1. 4H-carborundum (P6₃mc), complex formed by silicon-site vanadium and a vacant silicon site, 4H polytype, charge -2, spin 1/2, on the hexagonal site of Si and the quasi-cubic site of Si, about C1 symmetry, nucleus: V with 4 C at 1.77 to 2.08 Å, part of the defect, 4.38 Å from the atom with the most spin: HSE06 hybrid DFT (remark: transition-metal guests' couplings missed their lab check; the ground state is unsure; the orbital term is left out, and may be large) smallest-magnitude principal value of the ⁵¹V hyperfine tensor 0.78 MHz, intermediate-magnitude principal value of the ⁵¹V hyperfine tensor -6.29 MHz, principal ⁵¹V hyperfine coupling constant of largest magnitude 14.8 MHz, core spin-polarization contribution to A_iso(⁵¹V) 19.2 MHz